DFT results

formula	system	method	remark	result
bare Ir(111)	Si atom (bonded to 4 Cl, and to Ir of the surface) of intact adsorbed SiCl4, coverage 0.98 per nm²	r²SCAN ΔSCF on r²SCAN+rVV10 geometries	its lab check passed, but had no case like this; at best metastable, as a reacted form is lower	core-level Si 2p3/2 binding energy (from the Fermi level, calibrated to one measured line) 101.48 eV
β-Si3N4(0001) surface with 6.0 NH2 and 6.0 NH groups per nm²	Si atom (in ClHSi; bonded to H and Cl, and to 2 N of the surface) of the adsorbed product of the step N-H* + N-SiHCl2* → (N)2SiHCl* + HCl (earlier: SiHCl3 binds at N-H and loses Cl as HCl), θ = 0.67 nm⁻²	r²SCAN ΔSCF on r²SCAN+rVV10 geometries	its lab check passed, but had no case like this; the product may have lower forms	core-level Si 2p3/2 binding energy (from the vacuum level of the adsorbate-free surface, calibrated to one measured line) 105.46 eV; core-level Si 2p3/2 binding-energy shift (relative to the substrate's own line) 0.79 eV; initial-state part of the Si 2p3/2 shift (relative to the substrate's own line) 0.63 eV; final-state (screening) part of the Si 2p3/2 shift (relative to the substrate's own line) 0.16 eV
bare amorphous Al2O3	Si atom (in SiH3; bonded to 3 H, and to O of the surface) of reacted SiH4 (split into SiH3 (on O) and H (on Al)), coverage 0.90 per nm²	HSE06 ΔSCF on r²SCAN+rVV10 geometries	its lab check passed, but had no case like this; one small patch, and a learned potential made the glass; other products may be lower	core-level Si 2p3/2 binding energy (from the vacuum level of the adsorbate-free surface, calibrated to one measured line) 107.39 eV
pristine NiSi(010) in the Pnma setting with b as the smallest lattice parameter	surface Si atom (bonded to 4 Ni, and to O of the adsorbate; 0.1 Å above the adsorbate-free surface's top heavy atom) beside adsorbed atomic O, θ = 0.89 nm⁻²	r²SCAN ΔSCF on r²SCAN+rVV10 geometries	its lab check passed, but had no case like this; the thin slab distorts; the surface is metastable, as it has a lower form; a bond of the surface opens	core-level Si 2p3/2 binding energy (from the Fermi level, calibrated to one measured line) 99.77 eV; core-level Si 2p3/2 binding-energy shift (relative to the substrate's own line) 0.20 eV; initial-state part of the Si 2p3/2 shift (relative to the substrate's own line) 0.23 eV; final-state (screening) part of the Si 2p3/2 shift (relative to the substrate's own line) -0.03 eV